Simulation summary

formula; space group; functional; electron effective mass [m_0]
C11H16Cl3N3OV; P21, #4; r²SCAN+rVV10; 44.00
HgBiCsTe3; Cmcm, #63; r²SCAN+rVV10; 0.13